CsMo3I3Cl4 in P-31c by r2SCAN+U+rVV10 -> formation energy relative to the convex hull 280 meV per atom, theoretical density 4.29 g/cm3, formation energy with SOC -0.824 eV/atom
Pb2VOF6 in C2/c by r2SCAN+U -> mean atoms-in-molecules (AIM) charge on Pb 1.64 e, mean atoms-in-molecules (AIM) charge on V 2.25 e, mean atoms-in-molecules (AIM) charge on O -0.92 e, mean atoms-in-molecules (AIM) charge on F -0.77 e